According to HSE06 ΔSCF on r2SCAN geometries, an In atom (neighbours O at 2.14, 2.16, 2.20, 2.23 and 2.25 Å; H at 1.90 Å; nearest metal Zn at 3.00 Å; 1.9 Å from the defect) at an O vacancy holding one H (charge +1; as H on metal; the missing O was bonded to 2 In and 2 Zn; nearest metals Zn at 1.9 Å, In at 2.0 Å, Zn at 2.3 Å, In at 2.4 Å and Zn at 3.3 Å) in amorphous In-Zn oxide (In:Zn = 1:2) (remark: not checked against measurements; a learned potential made the glass; without the cell's charged background, about 0.2 eV higher per unit of positive charge) has a XPS chemical shift ΔEb of the In 3d level relative to its mean in the defect-free film of -0.38 eV.
At the LAK ΔSCF on r2SCAN geometries level, an In atom (with a share of the trapped electrons; neighbours O at 2.16, 2.17 and 2.19 Å; nearest metal Zn at 2.62 Å; 4.66 Å from the defect) at interstitial H (charge -1; as a hydroxyl; nearest metals Zn at 2.1 Å, Zn at 2.3 Å, Zn at 2.4 Å, In at 2.5 Å and In at 2.7 Å) in amorphous phase of In-Ga-Zn-O with 2:1:3 cation stoichiometry (remark: not checked against measurements; a learned potential made the glass; the structure isn't a minimum in HSE06; metals trap two of the electrons, and in HSE06 such forms are almost never as stable as charge +1; includes a lasting rearrangement of the glass; without the cell's charged background, about 0.2 eV higher per unit of positive charge) shows a XPS chemical shift ΔEb of the In 3d level relative to its mean in the defect-free film of -0.19 eV.
At the HSE06 ΔSCF on r2SCAN geometries level, an In atom (with a share of the trapped electrons; neighbours O at 2.13, 2.24, 2.25, 2.26 and 2.31 Å; nearest metal In at 2.89 Å; 2.47 Å from the defect) at an O vacancy holding one H (charge -1; as H on metal; the missing O was bonded to 4 In; nearest metals In at 2.1 Å, In at 2.1 Å, In at 2.5 Å, In at 2.6 Å and In at 2.8 Å) in amorphous phase of In-Ga-Zn-O with 3:1:1 cation stoichiometry (remark: not checked against measurements; a learned potential made the glass; it may ionize in a larger cell; metals trap two of the electrons, and in HSE06 such forms are almost never as stable as charge +1; without the cell's charged background, about 0.2 eV higher per unit of positive charge) shows a XPS chemical shift ΔEb of the In 3d level relative to its mean in the defect-free film of -0.47 eV.
At the LAK ΔSCF on r2SCAN geometries level, an In atom (neighbours O at 2.10, 2.20, 2.23, 2.24 and 2.41 Å; H at 1.80 Å; nearest metal Zn at 3.09 Å; 1.8 Å from the defect) at an O vacancy with one H 3.4 Å away (charge -1; as H on metal; the missing O was bonded to 3 In and 1 Ga; the metals nearest to the vacant site are Ga at 1.5 Å, Zn at 1.9 Å, Ga at 2.2 Å, Zn at 3.2 Å and Ga at 3.3 Å) in InGaZnO₄ in the amorphous state (remark: not checked against measurements; a learned potential made the glass; metals trap two of the electrons, and in HSE06 such forms are almost never as stable as charge +1; without the cell's charged background, about 0.2 eV higher per unit of positive charge) shows a XPS chemical shift ΔEb of the In 3d level relative to its mean in the defect-free film of -0.28 eV.
According to LAK ΔSCF on r2SCAN geometries, an In atom (neighbours O at 2.09, 2.10, 2.15, 2.15 and 2.20 Å; nearest metal Zn at 2.99 Å; 2.35 Å from the defect) at an O vacancy (charge +2; the missing O was bonded to 4 In; nearest metals In at 2.2 Å, In at 2.3 Å, In at 2.4 Å, In at 2.8 Å and Zn at 3.2 Å) in amorphous In-Zn-O with In:Zn = 1:1 (remark: not checked against measurements; a learned potential made the glass; without the cell's charged background, about 0.2 eV higher per unit of positive charge) has a XPS chemical shift ΔEb of the In 3d level relative to its mean in the defect-free film of 0.29 eV.
According to LAK ΔSCF on r2SCAN geometries, an In atom (with a share of the trapped electrons; neighbours O at 2.11, 2.13, 2.14, 2.16 and 2.46 Å; nearest metal In at 2.96 Å; 2.21 Å from the defect) at an O vacancy with one H 2.0 Å away (charge -1; as H on metal; the missing O was bonded to 3 In and 1 Ga; the metals nearest to the vacant site are Ga at 1.8 Å, In at 1.8 Å, In at 2.2 Å, In at 2.4 Å and Ga at 3.8 Å) in amorphous phase of In-Ga-Zn-O with 3:2:1 cation stoichiometry (remark: not checked against measurements; a learned potential made the glass; it may ionize in a larger cell; metals trap two of the electrons, and in HSE06 such forms are almost never as stable as charge +1; without the cell's charged background, about 0.2 eV higher per unit of positive charge) has a XPS chemical shift ΔEb of the In 3d level relative to its mean in the defect-free film of -0.43 eV.
According to LAK ΔSCF on r2SCAN geometries, an In atom (with a share of the trapped electrons; neighbours O at 2.15, 2.23 and 2.44 Å; H at 1.99 Å; nearest metal In at 2.95 Å; 1.55 Å from the defect) at an O vacancy with one H 2.6 Å away (charge -1; as H on metal; the missing O was bonded to 3 In; the metals nearest to the vacant site are In at 1.6 Å, In at 2.2 Å, In at 2.5 Å, In at 2.8 Å and Ga at 3.0 Å) in amorphous In-Ga-O with In:Ga = 3:1 (remark: not checked against measurements; a learned potential made the glass; it may ionize in a larger cell; metals trap two of the electrons, and in HSE06 such forms are almost never as stable as charge +1; without the cell's charged background, about 0.2 eV higher per unit of positive charge) has a XPS chemical shift ΔEb of the In 3d level relative to its mean in the defect-free film of -0.15 eV.
At the LAK ΔSCF on r2SCAN geometries level, an In atom (with a share of the trapped electrons; neighbours O at 2.15, 2.16, 2.21, 2.21 and 2.32 Å; nearest metal In at 2.96 Å; 2.12 Å from the defect) at an O vacancy (charge 0; the missing O was bonded to 4 In; nearest metals In at 1.8 Å, In at 2.1 Å, In at 2.2 Å, In at 2.8 Å and In at 3.5 Å) in amorphous phase of In-Ga-Zn-O with 4:1:1 cation stoichiometry (remark: not checked against measurements; a learned potential made the glass; includes a lasting rearrangement of the glass) shows a XPS chemical shift ΔEb of the In 3d level relative to its mean in the defect-free film of -0.27 eV.
At the HSE06 ΔSCF on r2SCAN geometries level, an In atom (with a share of the trapped electrons; neighbours O at 2.20, 2.28, 2.29, 2.30 and 2.47 Å; nearest metal Zn at 2.68 Å; 2.16 Å from the defect) at an O vacancy holding one H (charge -1; as H on metal; the missing O was bonded to 1 In and 3 Zn; nearest metals Zn at 1.9 Å, Zn at 2.0 Å, Zn at 2.1 Å, In at 2.2 Å and Zn at 3.1 Å) in amorphous In-Zn-O with In:Zn = 1:3 (remark: not checked against measurements; a learned potential made the glass; it may ionize in a larger cell; metals trap two of the electrons, and in HSE06 such forms are almost never as stable as charge +1; without the cell's charged background, about 0.2 eV higher per unit of positive charge) shows a XPS chemical shift ΔEb of the In 3d level relative to its mean in the defect-free film of -0.74 eV.
According to r2SCAN ΔSCF, an In atom (with a share of the trapped electrons; neighbours O at 2.11, 2.24, 2.36 and 2.37 Å; nearest metal In at 2.82 Å; 2.71 Å from the defect) at interstitial H (charge -1; as a hydroxyl; nearest metals In at 2.5 Å, In at 2.6 Å, In at 2.7 Å, In at 2.8 Å and In at 2.9 Å) in amorphous In2O3 (remark: not checked against measurements; a learned potential made the glass; it may ionize in a larger cell; metals trap two of the electrons, and in HSE06 such forms are almost never as stable as charge +1; includes a lasting rearrangement of the glass; without the cell's charged background, about 0.2 eV higher per unit of positive charge) has a XPS chemical shift ΔEb of the In 3d level relative to its mean in the defect-free film of 0.09 eV.
At the HSE06 ΔSCF on r2SCAN geometries level, an In atom (with a share of the trapped electrons; neighbours O at 2.04, 2.13, 2.16 and 2.38 Å; nearest metal In at 2.83 Å; 2.45 Å from the defect) at interstitial H (charge -1; as a hydroxyl; nearest metals In at 2.4 Å, Zn at 2.5 Å, In at 2.7 Å, In at 2.9 Å and In at 2.9 Å) in amorphous In-Zn oxide (In:Zn = 5:1) (remark: not checked against measurements; a learned potential made the glass; it may ionize in a larger cell; metals trap two of the electrons, and in HSE06 such forms are almost never as stable as charge +1; without the cell's charged background, about 0.2 eV higher per unit of positive charge) shows a XPS chemical shift ΔEb of the In 3d level relative to its mean in the defect-free film of -0.52 eV.
At the LAK ΔSCF on r2SCAN geometries level, an In atom (with a share of the trapped electrons; neighbours O at 2.17, 2.18, 2.19 and 2.20 Å; H at 2.41 Å; nearest metal Ga at 2.71 Å; 2.07 Å from the defect) at an O vacancy with one H 2.3 Å away (charge -1; as H on metal; the missing O was bonded to 3 In and 1 Ga; the metals nearest to the vacant site are Ga at 1.8 Å, In at 2.1 Å, In at 2.3 Å, In at 2.7 Å and Zn at 3.0 Å) in amorphous phase of In-Ga-Zn-O with 3:1:2 cation stoichiometry (remark: not checked against measurements; a learned potential made the glass; the structure isn't a minimum in HSE06; it may ionize in a larger cell; metals trap two of the electrons, and in HSE06 such forms are almost never as stable as charge +1; without the cell's charged background, about 0.2 eV higher per unit of positive charge) shows a XPS chemical shift ΔEb of the In 3d level relative to its mean in the defect-free film of -0.99 eV.
According to r2SCAN ΔSCF, an In atom (neighbours O at 2.02, 2.13, 2.14, 2.16 and 2.42 Å; nearest metal Zn at 3.17 Å) in amorphous phase of In-Ga-Zn-O with 2:1:2 cation stoichiometry (melt-quench model no. 7, without defects) (remark: not checked against measurements; a learned potential made the glass) has a XPS chemical shift ΔEb of the In 3d level relative to its mean in the defect-free film of 0.17 eV.
According to PBEsol ΔSCF on HSE06 geometries, an In atom (bonded to 4 O at 2.04 to 2.12 Å and 1 F at 2.21 Å; bonded to the added F; 0.7 Å into the amorphous HfO2 from the interface) at an O vacancy with added F (charge +1; 2.3 Å into the amorphous HfO2 from the interface) in a stack of amorphous In₂O₃ capped with amorphous HfO₂ (remark: atoms' shifts narrowly missed their lab check; one small model of the interface; includes this model's interface dipole) has a core-level shift (CLS) of In 3d from its mean binding energy inside the pristine (defect-free) amorphous In₂O₃ of 0.39 eV, an initial-state contribution to the In 3d core-level shift relative to the mean line position inside defect-free amorphous In₂O₃ of 0.32 eV and a final-state contribution to the In 3d core-level shift relative to the mean line inside defect-free amorphous In₂O₃ of 0.07 eV.
According to HSE06 ΔSCF on r2SCAN geometries, a metal with a share of the trapped electrons at an O vacancy (charge 0) in amorphous phase of In-Ga-Zn-O with 1:1:2 cation stoichiometry (remark: not checked against measurements; a learned potential made the glass; some sites may ionize in a larger cell; some sites aren't minima in HSE06; some sites include a lasting rearrangement of the glass) has a ΔEB(In 3d) relative to the In average in the defect-free film (mean of 17 sites where the atom is In) of -0.32 eV, a ΔEB(In 3d) relative to the In average in the defect-free film (minimum of 17 In sites) of -0.78 eV, a highest indium 3d binding-energy shift among the 17 sites occupied by indium, with that element's mean in the defect-free film taken as zero of -0.06 eV, a 1σ spread of the In 3d core-level binding-energy shift over 17 sites where that atom is In of 0.21 eV, an In 3d core-level shift (CLS) averaged over the 12 sites with 4 O as bonded neighbours and referenced to the mean In binding energy in the defect-free film of -0.34 eV and an In 3d core-level shift (CLS) averaged over the 3 sites with 5 O as bonded neighbours and referenced to the mean In binding energy in the defect-free film of -0.23 eV.
At the LAK ΔSCF on r2SCAN geometries level, an In atom (with a share of the trapped electrons; neighbours O at 2.10, 2.15, 2.24 and 2.41 Å; nearest metal In at 2.81 Å; 2.6 Å from the defect) at interstitial H (charge -1; as a hydroxyl; nearest metals Ga at 2.4 Å, In at 2.5 Å, In at 2.6 Å, In at 2.6 Å and In at 2.9 Å) in amorphous In-Ga oxide (In:Ga = 2:1) (remark: not checked against measurements; a learned potential made the glass; it may ionize in a larger cell; metals trap two of the electrons, and in HSE06 such forms are almost never as stable as charge +1; without the cell's charged background, about 0.2 eV higher per unit of positive charge) shows a XPS chemical shift ΔEb of the In 3d level relative to its mean in the defect-free film of -0.72 eV.